Simulation summary

Task: estimate the Buckingham (force field) result for anatase O₂Ti.
Answer: lowest optical phonon at the zone centre (negative if imaginary) 225.7 cm⁻¹